crystal  symmetry  case  theory  E_ads(H) on an anion [eV]
MoY2O6 (2 2 1) surface  #15  on: anion  DFT (r2SCAN)  -0.99